crystal & symmetry & case & method & remark & CBM depth below vacuum [eV] \\
\hline
GeSi$_2$(110) surface & I4$_1$/amd & H-terminated 12.4 Å slab & HSE12s & - & 3.58 \\
ClIZr & C2/m & isolated sheet, 2-layer stack & HSE06+D3 & - & 3.31 \\
Cl$_4$Cs$_2$I$_2$Pd(100) surface & I4/mmm & film 16.1 angstroms in thickness & HISS & - & 5.12 \\
CsS$_2$SeTi(100) surface & P$\bar{1}$ & film 10.8 angstroms in thickness & PBEsol & - & 4.08 \\
magnesium orthogermanate(010) surface & Pbam & film 4.5 angstroms in thickness & r2SCAN & - & 2.54 \\
Ba$_2$Bi$_2$O$_2$Te$_3$(010) surface & C2/m & film 4.3 angstroms in thickness & LDA & - & 3.16 \\
Cd$_4$MgS$_3$Se$_2$(11$\bar{2}$0) surface & R3m & film 6.3 angstroms in thickness & r2SCAN & - & 3.79 \\
orthorhombic perovskite CoF$_3$Na(100) surface & - & film 8.4 angstroms in thickness & HSE06 & not the ground state & 2.30 \\
HgZn2S2Te & Imm2 & (100) surface, 4.0 Å film & r2SCAN & - & 3.49 \\
Al$_2$InSb$_3$(010) surface & Cc & film 6.7 angstroms in thickness & HLE17 & - & 5.05 \\
copper(II) tantalate(100) surface & Imm2 & film 5.7 angstroms in thickness & r2SCAN & - & 5.89 \\
O$_6$SnTa$_2$(010) surface & C2/m & film 5.8 angstroms in thickness & PBEsol & - & 3.15 \\
Cl$_5$Cs$_4$Tl(110) surface & I4 & film 15.1 angstroms in thickness & r2SCAN & - & 0.58 \\
IrKS$_2$(11$\bar{2}$0) surface & P$\bar{3}$m1 & film 14.7 angstroms in thickness & MS-PBEl & - & 2.50 \\
CaAuSb & - & (10-10) film, about 8 Å thick, with Ag for the outermost Au & N12-SX & - & 3.56 \\
GeO$_4$Sn(001) surface & C2/m & film 22.3 angstroms in thickness & r2SCAN & - & 5.68 \\
indium sulphide & Cmc2$_1$ & isolated sheet, 2-layer stack & HSEsol & - & 4.81 \\
Ge$_3$Se$_2$Te(010) surface & P2$_1$/m & film 4.0 angstroms in thickness & HSE06 & - & 3.54 \\
MgSe2 & C2/m & (010) surface, 8.9 Å film & MS0 & - & 4.52 \\
FMg$_2$N(001) surface & I4$_1$/amd & film 7.5 angstroms in thickness & WC & - & 2.21 \\
calcium dioxide(100) surface & Pna2$_1$ & film 10.5 angstroms in thickness & PBEsol+D3(BJ) & - & 1.05 \\
BaO$_6$RhTa(11$\bar{2}$0) surface & P312 & film 10.5 angstroms in thickness & r2SCAN & - & 5.58 \\
I$_4$LiSc & C2/m & isolated sheet, 2-layer stack & rVV10 & - & 4.72 \\
H$_2$LiN & - & substitutional Ni on the Li site in a sheet, x_Ni = 25% & MS2 & - & 3.05 \\